Calculated properties

We ran MGGAC on Al8Pd2Ce (No. 12) and found that its magnetic moment per atom is 0.09 μB per atom.
When Ni3PdCo(11-20) surface (No. 160) (d_slab = 6.3 Å) is calculated with DFT-r2SCAN, the magnetic moment per atom is 0.92 μB per atom.
We ran DFT-PBEsol on the (10-11) surface of Fe3SnGe (R-3m) (8.5 Å film) and found that its magnetic moment per atom is 1.07 μB per atom.
When a thin (110)-oriented layer of Al3Ni2Mn (with a thickness of about 8 Å) is calculated with DFT-r2SCAN, the magnetic moment per atom is 0.49 μB per atom.
We ran DFT-PBEsol on AlIrMn2(110) surface (No. 216) (d_slab = 6.2 Å) and found that its magnetic moment per atom is 1.53 μB per atom.
We ran DFT-HSE06 on FeLa2Ge4(010) surface (No. 38) (d_slab = 8.7 Å) and found that its magnetic moment per atom is 0.29 μB per atom.
We ran DFT (LDA) on AlCrTi4N2 (No. 187) and found that its magnetic moment per atom is 0.31 μB per atom.
We ran PBEsol+SOC on AlCuAuMn(110) surface (No. 216) (d_slab = 4.3 Å) and found that its magnetic moment per atom is 1.08 μB per atom.